Formula; Space group; Case; Theory; Remark; Energy of formation [eV]
GaAlSSe2; Cc; neutral Al-on-Ga antisite, 30-atom cell, from the pure elements; HSE06; -; -0.8
MgLaSn; P31m; neutral tin interstitial (Sn_i), 27-atom supercell, referenced to the pure elements; HSE06; doubtful: it includes the strain energy of another functional's geometry; 1.0
Sc2IrBiO8; Cmmm; neutral fluorine interstitial defect (F_i), 24-atom supercell, referenced to the pure elements; PBEsol; not the ground state; -0.8
ordered Sn0.4Ge0.6; Cm; neutral germanium antisite on the tin site (GeSn) (site 1 of 4), supercell size: 30 atoms, chemical potential limit: Sn-rich; LDA; doubtful: it includes the strain energy of another functional's geometry; 0.1
LiCaCl3; R3c; neutral lithium antisite on the calcium site (LiCa), 40-atom supercell, referenced to the pure elements; SevenNet-l3i5 (machine-learned potential); -; 3.2
BaPtSnGe2; I4mm; neutral oxygen interstitial defect (O_i), 25-atom supercell, referenced to the pure elements; revTPSS; doubtful: it includes the strain energy of another functional's geometry; -2.2
Fe3PtPd2Ni2; Cm; neutral missing nickel atom (VNi), 32-atom supercell, referenced to the pure elements; PBEsol; -; 1.9
MnB2TiO6; R-3; neutral titanium antisite on the manganese site (TiMn), 40-atom supercell, referenced to the pure elements; PBEsol; -; -2.2